Calculated properties

crystal, space group, functional, remark, enthalpy of mixing ΔH_mix from the P63/mmc end members BaTiTe3 and SrTiTe3 [meV/atom]
ordered Ba0.5Sr0.5TiTe3, P-6m2, PBE, doubtful: the cell and its end members may not have kept one structure, 1.399